Calculated properties

Compound & Space group & Case & measured & Functional & Remark & Result \\
\hline
monoclinic TiGeSi & C2/c & - & - & revPBE & doubtful: it includes the strain energy of another functional's geometry & E_f -0.40 eV atom⁻¹ \\
InGa3As4 & Amm2 & Al substituting for Ga (site 1 of 2), 1 in 12 & In0.25Ga0.75As (alloy, F-43m): band gap = 1.18 eV (film, strained on GaAs, optical measurement) & PBE0 & - & theoretical largest spacing between adjacent energy levels near the Fermi level 1.485 eV; theoretical HOMO-LUMO energy gap ΔEHL 1.485 eV \\
CdZn2O3 & C2 & (100) surface, 15.3 Å film & - & PBE & - & average nearest-neighbor distance ⟨dNN⟩ 2.008 Å; vertical distance between the film's topmost and bottommost nuclei 13.57 Å; shortest interatomic distance d_min 1.884 Å \\
SnPtTe4 & Imma & (110) surface, 8.5 Å film & - & PBEsol & - & electronic density of states near the Fermi level (within about 0.2 eV) 0.284 states/eV per atom \\